First-principles data

Crystal & Symmetry & System & Method & Average Si–O bond length over 6 bonds to the defect Si [angstrom] \\
\hline
rhombohedral AlLaO$_3$ & R-3c & pair made of a substitutional Si impurity at the Al site and a substitutional Hf impurity at the Al site, defect charge +2, C1 point symmetry & PBEsol at r2SCAN's lattice & 1.811 \\